GaB<sub>3</sub>Sb<sub>2</sub>As<sub>2</sub> in Cm, -2% uniaxial strain along [010] by PET-OMAD-S (machine-learned potential) => energy relative to the unstrained cell 3.112 meV/atom, uniaxial stress, positive in tension -2.915 GPa
Ta2O5 in Pmmn, +0.8% biaxial strain in the (100) plane by r2SCAN+rVV10 => energy relative to the unstrained cell 2.088 meV/atom, mean in-plane stress, positive in tension 2.981 GPa
Hf2S in P63/mmc, +2.4% biaxial strain in the (10-10) plane, other dimensions held by HSE12s+SOC => energy relative to the unstrained cell 23.68 meV/atom, mean in-plane stress, positive in tension 7.701 GPa
hafnium zirconium oxide (Hf<sub>5</sub>ZrO<sub>6</sub>) in P-6, +4.5% shear strain between [1-100] and [0001] by HSE06 => energy relative to the unstrained cell 11.69 meV/atom, shear stress 6.655 GPa